Compound & Case & Functional & Remark & Result \\
\hline
β-Si3N4 (0001) with surface densities of 6.0 nm⁻² for NH2 and 6.0 nm⁻² for NH & surface N atom (bonded to 2 Si, and to Mg of the adsorbate; 1.5 Å below the adsorbate-free surface's top heavy atom) beside the adsorbed product of the step N-H* + MgCp2 → N-Mg(C5H5)* + CpH, adsorption density 0.67 nm⁻² & HSE06 ΔSCF on r2SCAN+rVV10 geometries & its lab check passed, but had no case like this; the product may have lower forms & core-level N 1s binding energy (from the vacuum level of the adsorbate-free surface, calibrated to one measured line) 399.24 eV; core-level N 1s binding-energy shift (relative to the substrate's own line) -1.20 eV \\
α-cristobalite SiO2(101) with 4.9 single silanols per nm² & N atom (in C5H15N2Si; bonded to 2 C and Si; accepting an H bond from O) of the adsorbed product of the step O-H* + SiMe2(NMe2)2 → O-SiMe(NMe2)2* + CH4, coverage 0.61 per nm² & PBEsol ΔSCF on r2SCAN+rVV10 geometries & its lab check passed, but had no case like this; the product may have lower forms & core-level N 1s binding energy (from the vacuum level of the adsorbate-free surface, calibrated to one measured line) 404.59 eV \\
bare Ru(0001) slab & N atom (bonded to 2 N, and to Ru of the surface) of intact adsorbed benzotriazole, adsorption density 0.99 nm⁻² & RPBE ΔSCF on r2SCAN+rVV10 geometries & its lab check passed, but had no case like this & core-level N 1s binding energy (from the Fermi level, calibrated to one measured line) 399.22 eV \\